First-principles data

PtAg<sub>3</sub>Cu<sub>4</sub> [No. 25] by optB88-vdW => density of states within about 0.4 eV of the Fermi level 0.256 states/eV per atom
UV<sub>2</sub>O<sub>6</sub> [No. 12] by r2SCAN meta-GGA => largest spin moment on one atom 1.385 μB
KInO2 [P63/mmc], (11-20) surface, 5.0 Å film by HSE06 hybrid DFT => calculated band gap 3.1 eV
TaNb2MoS8 [Pmm2], neutral Mo-on-Nb antisite (site 2 of 2), 24-atom cell, from the pure elements by optB88-vdW (remark: doubtful: it includes the strain energy of another functional's geometry) => defect formation energy 0.5 eV
CaCu2GaGe [Imm2], neutral Cu-on-Ge antisite, 25-atom cell, from the pure elements by MS-PBEl (remark: doubtful: it includes the strain energy of another functional's geometry) => defect formation energy 1.0 eV
Cd3Hg2S2Te3 [R3m], (11-20) surface, 4.4 Å film by PET-OMat-S (machine-learned potential) => surface energy 0.1 J/m²
TiNi<sub>5</sub> [No. 65] by r2SCAN meta-GGA => elastic Debye temperature 483.9 K
GeSiO<sub>4</sub> [No. 17] by DD-r²SCANH => calculated widest gap near the Fermi level 9.379 eV, calculated gap between filled and empty levels 9.379 eV
MgAu2F8 [C2/m], sheet, 1 layer by rVV10 => cleavage energy 0.4 J/m²
Y<sub>6</sub>ScAlN<sub>8</sub> [No. 166], neutral nitrogen monovacancy (site 1 of 4), 48-atom supercell, elemental reference states by DFT (PBEsol) => defect formation energy 3.2 eV
SnGe<sub>2</sub>SiO<sub>8</sub> [No. 65], neutral tin on the germanium site, cell size N<sub>atoms</sub> = 24 by r2SCAN meta-GGA => calculated widest gap near the Fermi level 2.895 eV, calculated gap between filled and empty levels 2.895 eV
PtPdTe4 [C2/m], (110) surface, 4.0 Å film by HSE06 hybrid DFT (remark: doubtful: it includes the strain energy of another functional's geometry) => surface energy 0.5 J/m²